crystal; space group; case; method; remark; result
amorphous In-Ga-O with In:Ga = 2:1; -; "O atom (bonded to 3 In and 1 Ga; 3.09 Å from the defect) at an O vacancy (charge 0; the missing O was bonded to 1 In and 2 Ga; nearest metals Ga at 1.5 Å, In at 2.1 Å, Ga at 2.1 Å, In at 3.0 Å and In at 3.5 Å)"; HSE06 on r2SCAN geometries; "such values missed their lab check; a learned potential made the glass"; ¹⁷O quadrupolar coupling constant C_Q 3.72 MHz
gaseous CS; -; name: carbon monosulfide; binary-encounter-Bethe (BEB) theory on Hartree-Fock orbitals with an ωB97M-V threshold; not checked against measurements; "total EI cross section (12 eV) 0.0429 Å²; total EI cross section (15 eV) 0.768 Å²; total EI cross section (20 eV) 2.02 Å²"
Al2O3 on As-terminated In0.5Ga0.5As(001); -; "As atom (bonded to 1 S at 2.39 Å, 1 Ga at 2.60 Å and 1 In at 2.69 Å; bonded to the added S; 0.9 Å into the In0.5Ga0.5As from the interface) at an As dangling bond (backed by one As, one Ga and one In) with S in place of the As (charge 0; 1.3 Å into the In0.5Ga0.5As from the interface) in a stack"; r2SCAN ΔSCF on HSE06 geometries; "atoms' shifts narrowly missed their lab check; one small model of the interface; the alloy is an ordered stand-in"; ΔE_B(As 3d) with respect to the mean E_B inside the In0.5Ga0.5As without the defect 0.48 eV
dicobalt hexacarbonyl tert-butylacetylene adsorbed on hydroxylated β-Ga2O3(010), with 5.8 terminal OH and 5.8 bridging OH per nm²; -; intact molecule, surface coverage 0.73 nm^-2; r2SCAN+rVV10; -; "shortest nonbonded O···Ga distance between adsorbate O and surface Ga 2.66 Å; largest change in d(Co–C) from the free to the adsorbed molecule -0.030 Å; largest change in d(C–O) from the free to the adsorbed molecule 0.011 Å"
bare m-HfO2(001) surface; -; Ge atom (bonded to 4 H) of intact adsorbed GeH4, 0.95 nm⁻² coverage; r2SCAN ΔSCF on r2SCAN+rVV10 geometries; "not checked against measurements; the surface is metastable, as it has a lower form; a 3p hole stands in for the 3d one; at best metastable, as a reacted form is lower"; "Ge 3d5/2 binding energy shift relative to Ge bonded to 4 H in gas-phase GeH4 -0.16 eV; Ge 3d5/2 CLS in the initial-state approximation, relative to Ge bonded to 4 H in an isolated GeH4 molecule 1.31 eV; final-state term of ΔBE(Ge 3d5/2) vs. gas-phase GeH4 (reference Ge bonded to 4 H) -1.47 eV"
amorphous oxide with a metal composition of In:Ga:Zn = 2:1:1; -; "Zn atom (bonded to 4 O; 3.10 Å from the defect) at interstitial H (charge +1; as a hydroxyl; nearest metals Ga at 2.4 Å, Ga at 2.6 Å, Ga at 2.8 Å, In at 3.1 Å and Zn at 3.1 Å)"; HSE06 on r2SCAN geometries; "such values missed their lab check; a learned potential made the glass"; ⁶⁷Zn quadrupole coupling C_Q (eQV_zz/h) -29.8 MHz
decomposition of surface-bound CHCHCCH to surface-bound C2H2 and CHC on aluminum-terminated NiAl(100); -; -; RPBE//rev-vdW-DF2; -; transition-state energy relative to the adsorbed reactant 1.76 eV
cubic yttrium oxide; -; F_O–Si_Y, charge 0, C1 symmetry, local vibrational mode: the highest of 3; PBEsol at r2SCAN's lattice; its lab check passed, but had no case like this; harmonic frequency ω 723 1/cm
a free-standing (-111) film of 6 cation layers cut from monoclinic (P21/c) ZrO2; -; 2×1 cell, bare, doped with 2 Al for Zr and 1 O vacancy per 89 Å² cell, dopants in the outermost cation layer; r2SCAN+rVV10; not checked against measurements; "mean change on doping in the bond vectors of cation layer 1, counted from the face near the dopants 0.44 Å; mean change on doping in the bond vectors of cation layer 2, counted from the face near the dopants 0.15 Å; mean change on doping in the bond vectors of cation layer 3, counted from the face near the dopants 0.06 Å; mean change on doping in the bond vectors of cation layer 4, counted from the face near the dopants 0.03 Å; mean change on doping in the bond vectors of cation layer 5, counted from the face near the dopants 0.01 Å; mean change on doping in the bond vectors of cation layer 6, counted from the face near the dopants 0.01 Å"
the gas-phase reaction Hf(CH3O)3Cp + SiH(OSiH3)3 → Hf(Si(OSiH3)3)(CH3O)3 + CpH; -; "second reactant: a molecular model of a hydride; surface modeled: silica"; PW6B95-D3(BJ)//ωB97X-D3(BJ); not checked against measurements; heat of reaction ΔH at 298 K 176.4 kJ/mol
diamond cubic silicon; Fd-3m; Pt_Si–Te_Si, charge +1, spin 1/2, about Cs symmetry, nucleus: Si with 3 Si at 2.32 to 2.36 Å and 1 Pt at 2.33 Å, 2.33 Å from the atom with the most spin; PBEsol on HSE06 geometries; -; Voronoi spin population of the atom 0.138 electrons
4H-silicon carbide; P63mc; complex of a vanadium atom occupying a Si lattice site and a C-site vacancy, at h-C and h-Si lattice sites, total magnetization 2 μB for q = +1 and 1 μB for q = 0; HSE06 + one-dimensional multiphonon theory; "the spin is unsure; the carrier changes its orbital on the way; from an extrapolated curve; other routes probably dominate; such values missed their lab check badly, and real capture can be far faster"; "direct non-radiative multiphonon capture cross-section for electrons at 300 K, defect initially in charge state +1 4.8e-20 cm²; direct non-radiative multiphonon capture cross-section for electrons at 150 K, defect initially in charge state +1 2.4e-20 cm²; direct non-radiative multiphonon capture cross-section for electrons at 450 K, defect initially in charge state +1 1.5e-19 cm²; electron capture coefficient C_n at 300 K by direct multiphonon capture, initial charge state +1 9.4e-13 cm³/s; E_a of the electron capture cross section around 300 K, defect initially in charge state +1 0.06 eV"
complex of TaH3Cl2 with BH2CH3 formed when TaH2(CH3)Cl2 and BH3 exchange ligands in the gas phase; -; S = 0; ωB97X-D3(BJ); -; "ΔS(298 K, 1 bar) relative to separated reactants -165.9 J/(mol K); bond length d_Ta–B of the additional bond between the two reacting species 2.20 Å; Mayer bond order of the additional Ta–B bond between the two reactants 0.62; bond length d_Ta–H of the additional bond between the two reacting species 1.98 Å; Mayer bond order of the additional Ta–H bond between the two reactants 0.35; Hirshfeld charge of the first reactant fragment 0.00 e"
low-cristobalite SiO2(101) carrying 4.9 single (Q³) SiOH groups per 100 Å²; -; "reaction O-AlMeCl* + NH2 → O-AlCl(CH2)* + NH3 (hydrogen abstraction by a radical; following O-H* + AlMe2Cl → O-AlMeCl* + CH4; the grafted Al is bonded to one O and one OH of the surface), 1.63 nm² surface cell"; r2SCAN+rVV10; -; "TS bond length of the new N-H bond 1.35 Å; TS bond length of the scissile C-H bond 1.27 Å; lower bound on the magnitude of the unstable-mode frequency at the transition state 1244 1/cm"
ligand redistribution PtHF5(g) + SiH4(g) → PtH2F4(g) + SiH3F(g); -; -; ωB97X-D3(BJ); -; "distance between the newly bonded Pt and H atoms in the first product 2.15 Å; Mayer bond order of the first product's new platinum–hydrogen bond 0.00; Hirshfeld stockholder charge on the first product's platinum atom 0.69 e; r(Si–F) for the bond formed in the second product 1.61 Å; MBO(Si–F) for the new bond in the second product 1.06; Hirshfeld atomic charge of Si in the second reaction product 0.43 e"
a Ge vacancy near the interface of SiO2 on Si0.5Ge0.5(001) strained to Si; -; 4.9 Å into the Si0.5Ge0.5 from interface 1, at a site bonded to 2 Ge + 2 Si; HISS; "one site in one model; the same calculation in HSE06 missed its lab check"; 0/-1 trap level above the Si0.5Ge0.5 valence band edge 0.24 eV
stibnite antimony trisulfide; Pnma; Ag_i center; G0W0 from r2SCAN + r2SCAN+rVV10 relaxation energies; "a lower state may be missing; less sure for a partly filled d or f shell; not converged with the cell's size; not checked against measurements"; transition level (−/+) above E_v 1.38 eV
baddeleyite (zirconia); -; Os_Zr center, charge 0, spin 1, about C1 symmetry, nucleus: Zr with 7 O at 2.05 to 2.26 Å, 3.19 Å from the atom with the most spin; PBEsol on HSE06 geometries; -; Voronoi spin population of the atom 0.005 electrons
CoSi (cobalt monosilicide); P213; Cl_i center, ground-state interstitial configuration, 2 Co + 2 Si nearest neighbours of Cl, Si host atoms displaced from ideal positions, μ_Cl from Cl2 gas; PBEsol on rescaled r2SCAN geometries; "not checked against measurements; the small cell strains the interstitial, raising its energy"; "solution energy without ZPE correction 8.24 eV; impurity solution energy after r2SCAN zero-point correction 8.30 eV"
CNTi2; I41/amd; Nb_Ti center, alloy with an ordered atomic arrangement; DFT-r2SCAN; not checked against measurements; dissolution energy of Nb with elemental bulk Nb and Ti as reference states 1.14 eV
beta-silicon nitride; -; B_Si–C_Si, M_tot = 1 μ_B at q = -2, M_tot = 0 μ_B at q = -3; DD-r2SCAN; the pair isn't bound at some charges; "mass-weighted displacement ΔQ between charge states -2 and -3 3.53 amu^½ Å; maximum atomic displacement between charge states -2 and -3 0.76 Å"
cubic indium oxide; -; Ir_In center, charge +3, spin 3/2, on the In site with 6 O at a mean 2.18 Å, about S6 symmetry, nucleus: O with 4 In at 2.09 to 2.29 Å, 4.02 Å from the atom with the most spin, mean of 6 alike; DD-PBE0 on HSE06 geometries; -; "isotropic hyperfine parameter a for ¹⁷O -2.43 MHz; uniaxial hyperfine constant b of the oxygen-17 nucleus (A∥ = a + 2b) -1.23 MHz; eQV_zz/h at the ¹⁷O nucleus -1.77 MHz; Voronoi spin population of the atom 0.036 electrons"
(0001) LaF3 surface; -; ligand transfer F* + SiBr(CH3)3 → Br* + SiF(CH3)3, which hands Br to a top La atom (originally bonded to 9 F), surface unit cell of 1.33 nm²; r2SCAN+rVV10; "this method missed its lab check on barriers; a more strongly bound state lies off this path; includes a rearrangement after desorption"; overall activation energy with desorption included, taken as the largest climb from any state to a later one 0.70 eV
bare Al(111); -; ordered monolayer of the phosphonic acid C6H6F9O3P (R-PO(OH)2 → RPO3H* + ½ H2, R = 1H,1H,2H,2H-perfluorohexyl), 2.42 molecules per nm², 1 per cell; r2SCAN+rVV10 on rev-vdW-DF2 geometries; "this kind of calculation missed its lab check; such changes were mostly too negative; a thicker slab binds a little more weakly"; work function shift relative to the uncoated surface -0.77 eV